crystal & system & functional & remark & shortest bond from adsorbate H to surface Ta [Å] & largest change in B-H bond length on adsorption [Å] \\
\hline
adsorbed B$_{2}$H$_{6}$ on the distorted bare c-TaN(100) surface & coverage 0.65 × 10¹⁴ cm⁻², molecular state & r2SCAN+rVV10 & the thin slab distorts; the surface is metastable, as it has a lower form; at best metastable, as a reacted form is lower in r2SCAN+rVV10 & 2.15 & 0.026 \\